DFT results

rock-salt HfN / GGA-PBEsol / highest zone-centre vibration of the computed cell: 518.3 cm⁻¹ / Poisson's ratio (Hill average): 0.254 / longitudinal speed of sound in a polycrystal: 6.089 km/s / transverse speed of sound in a polycrystal: 3.498 km/s / elastic Debye temperature: 514.5 K [observed: Poisson's ratio 0.25 (cubic), Debye temperature 421 K (B1, calorimetric, computed per mole of metal atoms, not per mole of all atoms, low-temperature specific heat)]